Computed values

Compound, Symmetry, System, Method, Remark, Result
LaTi2NbO7, Cmcm, -, MACE-MPA-0 (machine-learned potential), -, lowest optical phonon at the zone centre (negative if imaginary) -132.1 cm⁻¹
CuSe, P42/mmc, -, MACE-MPA-0 (machine-learned potential), -, lowest optical phonon at the zone centre (negative if imaginary) 110.4 cm⁻¹
SrPbSn2O6, I-42m, -, MACE-MPA-0 (machine-learned potential), -, lowest optical phonon at the zone centre (negative if imaginary) -96.92 cm⁻¹
Al4SbAs3, P-43m, -, PBEsol, -, lowest optical phonon at the zone centre (negative if imaginary) 77.95 cm⁻¹
GaBP2, P3m1, -, PBE, -, lowest optical phonon at the zone centre (negative if imaginary) 120.3 cm⁻¹
FePb2TaO6, Fm-3m, -, PBE, not the ground state, lowest optical phonon at the zone centre (negative if imaginary) -128.1 cm⁻¹
Ba2IrO4, I4/mmm, "ε_[100] = +1.5%, uniaxial", MACE-MPA-0 (machine-learned potential), -, lowest optical phonon at the zone centre (negative if imaginary) 76.71 cm⁻¹
BeSc2P2Te, P-6m2, -, PET-OMat-S (machine-learned potential), -, lowest optical phonon at the zone centre (negative if imaginary) 67.18 cm⁻¹
marcasite-type RuP2, Pnnm, "ε_[100] = +1%, uniaxial", MACE-MPA-0+D3(BJ) (machine-learned potential), -, lowest optical phonon at the zone centre (negative if imaginary) 150.1 cm⁻¹
MgCd2HgS4, Cm, -, SevenNet-l3i5+D3(BJ) (machine-learned potential), -, lowest optical phonon at the zone centre (negative if imaginary) 27.39 cm⁻¹
Cd4SSe2Te, P3m1, (0001)-plane biaxial strain: +2%, PET-OMAD-S (machine-learned potential), -, lowest optical phonon at the zone centre (negative if imaginary) 26.09 cm⁻¹
CSi2N4, P21/m, "ε_[010] = +2%, uniaxial", MACE-MPA-0 (machine-learned potential), -, lowest optical phonon at the zone centre (negative if imaginary) -403.1 cm⁻¹
TiRuIrAl, P4mm, (110)-plane biaxial strain: +2.4%, PBEsol, -, lowest optical phonon at the zone centre (negative if imaginary) 125.7 cm⁻¹
Cs2NbPAs, Immm, -, SevenNet-l3i5 (machine-learned potential), doubtful: it relaxed to a cell whose proportions differ from the given one's by over 8%, lowest optical phonon at the zone centre (negative if imaginary) -46.98 cm⁻¹
BaSe3, P-421m, -, WC, -, lowest optical phonon at the zone centre (negative if imaginary) 58.21 cm⁻¹
Cd3HgSe2Te2, Pmm2, -, MACE-MPA-0 (machine-learned potential), -, lowest optical phonon at the zone centre (negative if imaginary) 25.09 cm⁻¹
ZrTiO4, I-4m2, -, PBEsol, -, lowest optical phonon at the zone centre (negative if imaginary) -135.0 cm⁻¹
GeSi7, P-4m2, -, GFN1-xTB (tight binding), -, lowest optical phonon at the zone centre (negative if imaginary) 88.68 cm⁻¹
Cu3TaAs2I2, Cmm2, -, PET-MAD-S 1.6 (machine-learned potential), -, lowest optical phonon at the zone centre (negative if imaginary) 49.96 cm⁻¹
Na3Hg, Fm-3m, at 1.5 gigapascals, PET-OMat-S (machine-learned potential), -, lowest optical phonon at the zone centre (negative if imaginary) 71.76 cm⁻¹
α-Ti, P63/mmc, (0001)-plane biaxial strain: +1.6%, PBEsol, -, lowest optical phonon at the zone centre (negative if imaginary) 132.1 cm⁻¹
2H-LiNbS2, P63/mmc, -, vdW-DF, -, lowest optical phonon at the zone centre (negative if imaginary) 59.70 cm⁻¹
SrLaAlO4, I4mm, -, PBEsol, -, lowest optical phonon at the zone centre (negative if imaginary) 119.8 cm⁻¹
Na2H2OTe, Pm, -, SevenNet-0 (machine-learned potential), -, lowest optical phonon at the zone centre (negative if imaginary) 65.76 cm⁻¹
ScAlN2, P3m1, (0001)-plane biaxial strain: -3%, PBE, -, lowest optical phonon at the zone centre (negative if imaginary) 178.9 cm⁻¹; mean electronic relative permittivity 5.841
HfMg2, Fd-3m, -, MACE-MPA-0 (machine-learned potential), -, lowest optical phonon at the zone centre (negative if imaginary) 64.83 cm⁻¹
2H-CuInO2, P63/mmc, +1.2% shear strain between [11-20] and [0001], vdW-DF-cx, -, lowest optical phonon at the zone centre (negative if imaginary) 33.58 cm⁻¹
BiAsSe2Te, R3m, -, PET-MAD-S 1.6+D3(BJ) (machine-learned potential), -, lowest optical phonon at the zone centre (negative if imaginary) 43.64 cm⁻¹
rhombohedral Sb2Se3, R-3m, -, LDA, -, lowest optical phonon at the zone centre (negative if imaginary) 57.84 cm⁻¹
MgSnSTe, P4/mmm, -, MACE-MPA-0 (machine-learned potential), -, lowest optical phonon at the zone centre (negative if imaginary) -163.9 cm⁻¹
GeBi2Te4, I-4m2, -, PET-OMat-S (machine-learned potential), -, lowest optical phonon at the zone centre (negative if imaginary) -98.28 cm⁻¹
InGaN2, P-4m2, -, rSCAN, -, lowest optical phonon at the zone centre (negative if imaginary) 162.7 cm⁻¹